Simulation summary

Task: estimate the ωB97X-D3(BJ) result for gaseous Ir(NMe2)3⁻ (doublet, anion of: tris(dimethylamido)iridium).
Answer: shortest Ir–N bond length (central atom to ligand) 1.946 Å, center-to-ligand d$_{max}$(Ir–N) 1.961 Å, minimum N-Ir-N angle 95 ° and maximum bond angle θ(N-Ir-N) 133 °

Task: estimate the PBE0-D3(BJ) result for gaseous Ir(iPr-amd)(C2H4)2 (iPr-amd: N,N'-diisopropylacetamidinato).
Answer: minimum Ir-N distance from the central atom to a ligand 2.077 Å, longest Ir–N distance from central atom to ligand 2.090 Å, minimum Ir-C distance from the central atom to a ligand 2.090 Å, longest Ir–C distance from central atom to ligand 2.109 Å, q(Ir) of the central atom, IAO 0.71 e and atoms-in-molecules (AIM) charge of the central Ir atom 0.74 e